| Crystal | Symmetry | System | Method | Result |
|---|---|---|---|---|
| RbMnCrSe2 | I-4m2 | - | HSE06 | net magnetization 0.00 μB per atom |
| (Se8IBr)(IBr) | P1 | - | optB86b-vdW | mean atomic volume 28.9 A^3/atom |
| TlCu2VO4 | P42/m | - | r²SCAN | net magnetization 0.00 μB per atom |
| Sr3CdCl8 | R-3m | - | vdW-DF3-opt2 | ρ_calc 3.17 g/cm³ |
| CsCdSb | I41md | - | HSEsol | ρ_calc 5.50 g/cm³; energy above the convex hull of competing phases 142 meV atom⁻¹ |
| NaW2O6 | P4/mmm | - | GGA-PBE | net magnetization 0.00 μB per atom |
| CaSn(BO3)2 | R-3 | - | GGA-PBE | net magnetization 0.00 μB per atom |
| Li3AgC4 | R32 | - | r²SCAN | mean atomic volume 13.2 A^3/atom |
| Gd3NiRh2Sn3 | P-62m | - | r²SCAN | shear modulus μ 45 GPa; modulus of elasticity in tension 119 GPa |
| MnRuBr6 | P312 | - | r²SCAN+U+rVV10 | mean atomic volume 27.4 A^3/atom |
| ZrMnSi | P4/nmm | - | r²SCAN+rVV10 | ρ_calc 6.11 g/cm³; energy above the convex hull of competing phases 49 meV atom⁻¹; atomisation energy per atom 5.49 eV atom⁻¹; density of states at the Fermi level 0.58 per eV per atom |
| K3AlZrBr10 | P1 | - | HSE06 | calculated minimum direct band gap 3.46 eV |
| MnFeIr2 | I4/mmm | - | r²SCAN | E_f -0.28 eV atom⁻¹ |
| LiMnP2O7 | P21 | - | r²SCAN+U | net magnetization 0.36 μB per atom |
| MgFe2As2 | P21/m | - | r²SCAN | net magnetization 0.00 μB per atom |
| Y2OsC2 | Pnma | - | r²SCAN | mean atomic volume 16.2 A^3/atom |
| Rb2MnMoBr6 | P2/c | - | r²SCAN+U+rVV10 | E_f -1.39 eV atom⁻¹ |
| KBaCo2O6 | Pmc21 | - | r²SCAN | mean atomic volume 15.1 A^3/atom |
| B2 UAs | - | - | r²SCAN | net magnetization 1.49 μB per atom |
| Rb5TlO4 | P21212 | - | r²SCAN | calculated Eg 1.65 eV |
| NdAg6As | Cmcm | no spin | r²SCAN | mean atomic volume 19.5 A^3/atom |
| RbAlGe2O6 | C2/m | - | HSE06 | calculated Eg 5.88 eV |
| Pb4MgTi2WO12 | I4/mmm | - | r²SCAN | mean atomic volume 12.5 A^3/atom |
| Lu2Zr2BS3 | P-3m1 | - | GGA-PBE | shear modulus μ 78.8 GPa; modulus of elasticity in tension 193 GPa |